First-principles data

We ran r2SCAN with HSE06 band edges on InPrO₃ perovskite and found that its p-type Fermi-level pinning energy relative to the valence band maximum is 0.68 eV and its n-type doping limit (E_CBM − E_F) is 0.17 eV.

We ran r2SCAN with HSE06 band edges on M-type TaHoO₄ (remark: only lower bounds) and found that its p-type Fermi-level pinning energy relative to the valence band maximum is 1.19 eV and its n-type doping limit (E_CBM − E_F) is 0.52 eV.

We ran r2SCAN+rVV10 with HSE06 band edges on Cd₂HgS₃ (Cc, no. 9) and found that its p-type Fermi-level pinning energy relative to the valence band maximum is 0.00 eV and its n-type doping limit (E_CBM − E_F) is -0.53 eV.

We ran r2SCAN+rVV10 with HSE06 band edges on InCdSbTe (R3m, no. 160) and found that its p-type Fermi-level pinning energy relative to the valence band maximum is 0.03 eV and its n-type doping limit (E_CBM − E_F) is -0.24 eV.

When CdZnS2 (Pmc21) is calculated with r2SCAN with HSE06 band edges, the p-type Fermi-level pinning energy relative to the valence band maximum is -0.29 eV and the n-type doping limit (E_CBM − E_F) is -0.37 eV.

We ran r2SCAN+rVV10 with HSE06 band edges on 2H-SnS₂ (P3̄m1, no. 164) and found that its p-type Fermi-level pinning energy relative to the valence band maximum is 0.57 eV and its n-type doping limit (E_CBM − E_F) is -0.64 eV.

When Sr4Hf3SnO12 (P-1) is calculated with r2SCAN with HSE06 band edges, the p-type Fermi-level pinning energy relative to the valence band maximum is 0.92 eV and the n-type doping limit (E_CBM − E_F) is 1.46 eV.

When Al4SnO7 (Pmn21) is calculated with r2SCAN with HSE06 band edges, the p-type Fermi-level pinning energy relative to the valence band maximum is 1.12 eV.

We ran r2SCAN+rVV10 with HSE06 band edges on SnInNaS₄ (I4̄, no. 82) and found that its p-type Fermi-level pinning energy relative to the valence band maximum is 1.45 eV.

When ZnSeO₃ (Pnma, no. 62) is calculated with r2SCAN with HSE06 band edges, the p-type Fermi-level pinning energy relative to the valence band maximum is 0.99 eV and the n-type doping limit (E_CBM − E_F) is 2.47 eV.

When GaAg₂BS₄ (I4̄, no. 82) is calculated with r2SCAN with HSE06 band edges, the p-type Fermi-level pinning energy relative to the valence band maximum is -0.14 eV and the n-type doping limit (E_CBM − E_F) is 1.45 eV.

When Nb₂O₅ (P1, no. 1) is calculated with r2SCAN with HSE06 band edges, the p-type Fermi-level pinning energy relative to the valence band maximum is 1.51 eV.